At the PBE level, ordered Hf0.5Zr0.5STe0.5Se0.5 in Pm (under biaxial strain of -3.6% in the (001) plane) shows a computed band-gap energy of 0.0 eV. According to PBEsol, ordered Sc0.8In0.2N in R-3m (under biaxial strain of -0.8% in the (0001) plane) has a lattice constant a of 3.169 Å, a c-axis lattice parameter of 38.95 Å, a mass density of 5.363 g/cm^3, a mean nearest-neighbour distance of 2.232 Å, a smallest first-neighbour distance of scandium of 2.210 Å and a longest center-to-vertex distance in the Sc coordination polyhedron of 2.240 Å. At the PBE level, AlB3N4 in P-43m shows a lattice constant a of 3.840 Å, a mass density of 3.386 g/cm^3, a mean nearest-neighbour distance of 1.646 Å, a smallest first-neighbour distance of aluminum of 1.785 Å and a longest center-to-vertex distance in the Al coordination polyhedron of 1.785 Å. At the SevenNet-0 (machine-learned potential) level, Al6Cu2NiMn3 in P2/m shows a lowest zone-center optical phonon frequency (negative if imaginary) of 63.63 cm-1. At the PET-OMAD-S (machine-learned potential) level, ordered Ba0.5Sr0.5HfO3 in P4/mmm (under biaxial strain of -1% in the (001) plane) shows a volume of 14 Å³ per atom. According to SevenNet-l3i5+D3(BJ) (machine-learned potential), Hf2N2O in P-1 has a volume of 12 Å³ per atom. At the PBEsol level, Mg3S2Se in P3m1 (remark: without LO-TO splitting) shows a highest phonon wavenumber at q = 0 (without LO–TO splitting) of 371 cm-1. At the MACE-MPA-0 (machine-learned potential) level, ordered SnGe1.5Si0.5N4 in C2/m (+1.6% uniaxial deformation along [100]) shows a total energy per atom referenced to zero strain of 2.591 meV atom⁻¹ and a σ_uniaxial (tensile > 0) of 4.713 GPa. At the PBE+U level, CoMnMg6O8 in P4/mmm shows a lattice constant a of 4.295 Å and a c-axis lattice parameter of 8.572 Å. At the revPBE+D3(BJ) level, ordered Ge0.5Si0.5O2 in I41md (+1% strain along [110], no Poisson relaxation) shows a directional harmonic mean hole mass ⟨1/mh*⟩⁻¹ of 1.364 m0. At the revPBE level, Cu3Pt7 in C2 (remark: doubtful: it includes the strain energy of another functional's geometry) shows a formation energy of -0.1 eV per atom. At the r²SCAN+D3(BJ) level, Al3B5N8 in P3m1 (under an applied pressure of 1 GPa) shows a DOS within ~0.4 eV of EF of 0.161 states/eV per atom.